Formula	Symmetry	Method	Result
Sc2MgAu4Sn	R-3m	r²SCAN	distance between the nearest magnesium and gold atoms 2.76 Å; distance between the nearest scandium and gold atoms 2.82 Å; distance between the nearest gold and tin atoms 2.97 Å
monoclinic NH4VO(PO4)·H2O	P2_1, monoclinic	r2SCAN+U+rVV10	mean Bader effective charge QB of N -1.19 e; mean Bader effective charge QB of H 0.55 e; mean Bader effective charge QB of V 2.16 e; mean Bader effective charge QB of P 3.86 e; mean Bader effective charge QB of O -1.36 e
monoclinic Mo8V2Ta	C2/m, monoclinic	r²SCAN	mean Bader effective charge QB of Ta 0.45 e; mean Bader effective charge QB of V 0.67 e; mean Bader effective charge QB of Mo -0.22 e
triclinic Mn8O21	P-1, triclinic	r2SCAN+U	largest magnetic moment from the spin density integrated over an atomic sphere 2.77 μB